Computed values

Within r²SCAN with HSE06 band edges, Zn-site Co (Co_Zn) in PtZnF6 in R-3, rhombohedral (Δμ at the growth limit of lowest defect ΔHf) (remark: further charges may be stable) is found to have a defect formation energy ΔHD,q (q = 0, EF = EV) of 0.00 eV.
Within DFT-r2SCAN, Al2AsP in P-4m2, tetragonal (remark: signs depend on the cell's orientation) is found to have a linear EO (Pockels) coefficient r13 of -0.92 pm/V and a linear EO (Pockels) coefficient r51 of -0.92 pm/V.
Ir2RhCr3 in Imma, orthorhombic was studied in DFT-r2SCAN, where its ΔE_hull equals 13 meV per atom.
Within r²SCAN+rVV10 shifted to the HSE06 gap, VCsSeS2 in P-1, triclinic is found to have a n(589 nm) at 35° from c of 2.62, a refractive index at 589 nm in a direction 12° from the b axis of 3.18 and a n(589 nm) at 21° from the a axis of 3.90.
Al13Fe4 in C2/m, monoclinic was studied in DFT-r2SCAN, where its ⟨q_Bader⟩(Fe) equals -4.10 e.
Within DFT-r2SCAN, Ag3Y3TeS8 in R-3m, rhombohedral is found to have a root mean square atomic displacement (Ag, ∥ c, 298 K) of 0.213 Å, a 298 K rms displacement ⟨u_⊥c²⟩^(1/2) of silver atoms of 0.249 Å, a root mean square atomic displacement (Y, ∥ c, 298 K) of 0.149 Å, a 298 K rms displacement ⟨u_⊥c²⟩^(1/2) of yttrium atoms of 0.095 Å, a root mean square atomic displacement (Te, ∥ c, 298 K) of 0.105 Å and a 298 K rms displacement ⟨u_⊥c²⟩^(1/2) of tellurium atoms of 0.103 Å.
Within r²SCAN + spin-orbit coupling, PtNi2Fe in P4/mmm, tetragonal is found to have an orbital magnetic moment of iron with spins along c of 0.075 μ_B, an orbital magnetic moment of nickel with spins along c of 0.052 μ_B, an orbital magnetic moment of platinum with spins along c of 0.089 μ_B, a μ_orb of Fe (spins ∥ a) of 0.065 μ_B, a μ_orb of Ni (spins ∥ a) of 0.034 μ_B and a μ_orb of Pt (spins ∥ a) of 0.099 μ_B.
Within DFT-r2SCAN, amorphous Zr71Ni29 (remark: a learned potential made the glass) is found to have a tensile modulus of 59.476 GPa.